Simulation summary

wurtzite GaN in P63mc, Li on Ga's site next to Si on Ga's site, charge +1, spin 1, about C1 symmetry, nucleus: Ga with 4 N at 1.92 to 1.98 Å, 1.94 Å from the atom with the most spin by DFT-HSE06 (remark: the isotropic part lacks core polarization) => principal ⁶⁹Ga hyperfine value (smallest in size) -51.6 MHz, principal ⁶⁹Ga hyperfine value (middle in size) -52.9 MHz, principal ⁶⁹Ga hyperfine value (largest in size) -53.8 MHz
β-Ga2O3 in C2/m, Be on Ga's site next to a vacancy of Ga, charge -1, spin 1/2, on the Ga site with 4 O at a mean 1.84 Å and the Ga site with 6 O at a mean 2.00 Å, about C1 symmetry, nucleus: Ga with 4 O at 1.81 to 1.85 Å, 4.07 Å from the atom with the most spin by DFT-HSE06 (remark: this charge is never the stable one; the ground state is unsure; the isotropic part lacks core polarization) => principal ⁶⁹Ga hyperfine value (smallest in size) 3.51 MHz, principal ⁶⁹Ga hyperfine value (middle in size) 3.86 MHz, principal ⁶⁹Ga hyperfine value (largest in size) 6.24 MHz